Computed values

r2SCAN+rVV10 run on SiO2(101) (α-cristobalite, single SiOH: 4.9 nm⁻²), W atom (in F4HW; bonded to H and 4 F, and to 2 O of the surface) of the adsorbed product of the step O-WF5* + Si2H6 → O-WHF4* + SiH2(SiH3)F (earlier: WF6 binds at O-H and loses F as HF), coverage 0.61 per nm² (remark: the product may have lower forms) finished: bond length W-H = 1.68 Å, shortest bond length W-F = 1.85 Å, longest bond length W-F = 1.90 Å, shortest bond length W-O (to the surface) = 1.85 Å, longest bond length W-O (to the surface) = 2.55 Å, height above the adsorbate-free surface's top heavy atom = 1.3 Å
scalar-relativistic ωB97M-V run on Y–Y pair (neutral atoms, isolated), lowest electronic state found, head-on collision, by centre-of-mass energy (remark: not checked against measurements) finished: distance of closest approach (at 1000 eV) = 0.644 Å, distance of closest approach (at 3000 eV) = 0.4621 Å
r2SCAN+rVV10 run on bare ruthenium(0001), reaction Ru(tmm)(CO)3 → Ru(tmm)(CO)3* (between the inhibitors; Ru(tmm)(CO)3 = tricarbonyl(trimethylenemethane)ruthenium) at a full inhibitor layer of pivalic acid (bound by tBuCOOH → C5H9O2* + ½ H2; 3.8 per nm²), less one molecule per cell,, 1.57 nm² cell (remark: not checked against measurements; the inhibitors move aside, over an unknown barrier; the top may be a constrained point on the way into the layer) finished: transition-state energy (relative to the separated reactants) = 0.00 eV, activation barrier (from the adsorbed state) = 0.55 eV
r2SCAN+rVV10 run on GaN in the wurtzite structure, (0001) film at +1% biaxial strain (remark: not checked against measurements) finished: lattice constant a = 3.209 Å, lattice constant c = 5.149 Å
B2GP-PLYP-D3(BJ)//ωB97X-D3(BJ) run on gaseous ReS⁺, quintet, cation of: rhenium monosulfide (remark: the triplet is spin-contaminated, so the true gap may differ much; spin-contaminated) finished: electronic energy of the triplet relative to the quintet = 0.25 eV
transition-state theory on optB88-vdW//r2SCAN+rVV10 run on clean TiN(100), bis(ethylcyclopentadienyl)ruthenium adsorbed on a full inhibitor layer of CF3COOH (bound by CF3COOH → C2O2F3* + ½ H2; 5.6 per nm²), less one molecule per cell,, 1.78 nm² cell, gas at 10 Pa (remark: not checked against measurements; with estimated vibrations) finished: log10 of the equilibrium fractional coverage by the intact molecule, ignoring reactions (250 °C) = -6.6
RPBE on rescaled rev-vdW-DF2 geometries run on substitutional P at the Ta site 1.2 Å below the Si-terminated TaSi2(10-12) surface, P relaxes off the site (remark: the same calculation in rev-vdW-DF2 missed its lab check on pure metals; metastable, as the impurity lies lower away from the site; reference state: metastable, as a structure with a displaced host atom lies lower) finished: segregation energy (from the like site 4.2 Å deep, negative if this site is favored) = -1.48 eV
HSE06 on r2SCAN geometries run on amorphous InGaZnO4 of low density (5.53 g/cm³), O atom (of a hydroxyl; neighbours Zn at 1.87 Å (which has 4 O), Zn at 1.93 Å (4 O); H at 0.989 Å; 0.99 Å from the defect) at interstitial H (charge +1; as a hydroxyl; nearest metals Zn at 2.4 Å, Zn at 2.5 Å, Zn at 2.7 Å, In at 3.1 Å and Ga at 3.4 Å) (remark: such values missed their lab check; a learned potential made the glass; includes a lasting rearrangement of the glass; the sign means little, as η is near 1) finished: quadrupole coupling C_Q of ¹⁷O = 5.10 MHz, field-gradient asymmetry η = 0.88
HSE06 on r2SCAN geometries run on amorphous form of Ga2O3, Ga atom (neighbours O at 1.89, 1.92, 2.09 and 2.09 Å; nearest metal Ga at 3.05 Å; 1.76 Å from the defect) with the most spin in its sphere at an O vacancy holding one H (charge 0; as H on metal; the missing O was bonded to 3 Ga; nearest metals Ga at 1.8 Å, Ga at 1.8 Å, Ga at 2.5 Å, Ga at 3.1 Å and Ga at 3.4 Å) (remark: not checked against measurements; a learned potential made the glass; this method's Ga and In couplings were 30 to 70% too small in two measured radicals; the isotropic part lacks core polarization; this form is never the stable one in HSE06) finished: isotropic ⁶⁹Ga hyperfine coupling = 2735 MHz, principal ⁶⁹Ga hyperfine value (smallest in size) = 2673 MHz, principal ⁶⁹Ga hyperfine value (middle in size) = 2675 MHz, principal ⁶⁹Ga hyperfine value (largest in size) = 2857 MHz
r2SCAN+rVV10 run on otherwise adsorbate-free AlN(10-10) surface, reaction H* + H* → H2(g) (recombinative desorption) at two bonded surface atoms (Al-H and N-H), 1.23 nm² cell (remark: this method missed its lab check on barriers) finished: activation barrier = 1.86 eV, reverse barrier (from the adsorbed products) = 0.42 eV
LAK on r2SCAN geometries run on non-crystalline Ga-Zn oxide of metal composition Ga:Zn = 1:2, Zn atom (bonded to 4 O; 3.17 Å from the defect) at interstitial H (charge -1; as a hydroxyl; nearest metals Ga at 2.3 Å, Zn at 2.3 Å, Zn at 2.4 Å, Zn at 2.6 Å and Zn at 2.7 Å) (remark: such values missed their lab check; a learned potential made the glass; metals trap two of the electrons, and in HSE06 such forms are almost never as stable as charge +1; includes a lasting rearrangement of the glass; the sign means little, as η is near 1) finished: quadrupole coupling C_Q of ⁶⁷Zn = 17.7 MHz
HSE06 on r2SCAN+rVV10 geometries run on wurtzite GaN doped with 8.33% Y on the cation sites, (0001) film at 0% biaxial strain, one quasi-random Ga44Y4N48 cell, lowest unconstrained path found for polarization reversal in 48 formula units finished: calculated band gap (at the transition state) = 3.01 eV
PBE0-D3(BJ)/SMD//B3LYP-D4 run on Si–Si bond oxidation in SiF3-SiH3 (Si cluster model) by aqueous HO2⁻, 3 further explicit waters, etchant at 1 mol/L, multistep oxidation (remark: this method missed its lab check; in ωB97M-V/SMD it lies below a neighboring minimum, so is no barrier from that side) finished: Gibbs energy of the second transition state relative to the separated reactants (2 H transfers, 25 °C) = 1.9 kJ/mol, Gibbs energy of the fourth transition state relative to the separated reactants (Si-O breaks, 25 °C) = -26.7 kJ/mol
HSE06 run on beta-Si3N4, V_N–C_Si pair, charge -2, spin 1/2, on the N site with 3 Si at a mean 1.74 Å, about C1 symmetry, nucleus: Si with 4 N at 1.73 to 1.76 Å, 2.9 Å from the atom with the most spin (remark: the isotropic part lacks core polarization) finished: isotropic ²⁹Si hyperfine coupling a = -22.8 MHz, axial ²⁹Si hyperfine coupling b (A∥ = a + 2b) = -2.27 MHz
r2SCAN-D4//ωB97X-D3(BJ) run on gaseous BH(CO), name: carbonylhydridoboron (remark: not checked against measurements) finished: vertical ionization energy = 9.68 eV, adiabatic ionization energy = 9.45 eV, vertical electron affinity = 0.93 eV, adiabatic electron affinity = 1.04 eV, anion vertical detachment energy = 1.12 eV
scalar-relativistic LDA run on an isolated pair of neutral Ta and Tl atoms, lowest electronic state found, relative to the separate atoms (remark: not checked against measurements) finished: interaction energy (0.45 Å apart) = 7772.2 eV, interaction energy (0.5 Å apart) = 5432.2 eV, interaction energy (0.6 Å apart) = 2777.8 eV, interaction energy (0.7 Å apart) = 1536.2 eV, interaction energy (0.8 Å apart) = 888.2 eV, interaction energy (0.9 Å apart) = 531.7 eV